DFT results

formula	space group	method	density [g/cc]	formation energy ΔEcp relative to the most competing phases [meV/atom]	E_coh per atom [eV/atom]	total DOS at the Fermi energy [per eV per atom]
UNi2Ga	P6_3/mmc	r²SCAN	11.05	10	4.77	0.72